{"formula": "first transition state in the aqueous cleavage of the Si-Br bond of Si(SiH3)3-Br (a cluster model of silicon after a halogen's etch) by HF2⁻", "case": "6 further explicit waters, etchant at 1 mol/L, associative path; at this point: Si-F forms", "xc": "ωB97M-V/SMD//B3LYP-D4", "Si-Br Wiberg bond order (bond to the leaving group)": 0.71, "intrinsic atomic orbital charge on the central Si [e]": 0.19, "intrinsic atomic orbital charge on the leaving Br [e]": -0.43, "Si-F Wiberg bond order (forming bond)": 0.11}